Rb2CaZn2S4 (C2/m) was studied in DFT (PBEsol), where its isotropic shear modulus μ (Hill approximation) equals 19.85 GPa, its Young's modulus (Voigt–Reuss–Hill average) equals 49.49 GPa, its highest zone-center phonon frequency of the computed cell equals 324.2 cm^-1, its ν_H equals 0.246, its speed of sound (longitudinal, polycrystalline) equals 4.061 km s⁻¹ and its transverse sound velocity v_t of the polycrystalline aggregate equals 2.356 km s⁻¹.